{"formula": "Cu7S8", "sg": "R-3m, No. 166", "case": "temperature: 800", "xc": "PET-MAD, by classical dynamics at 300 K", "linear thermal expansion at 300 K in dynamics under a universal potential [10⁻⁶/K]": 11.7}
{"formula": "CoPd5P", "sg": "P4/mmm", "xc": "r2SCAN meta-GGA", "largest atomic moment [μB]": 2.48, "magnetisation [T]": 0.33, "size of the spin polarisation at Fermi level [%]": 13, "lead of parallel spins over the best other order [meV per magnetic atom]": 6}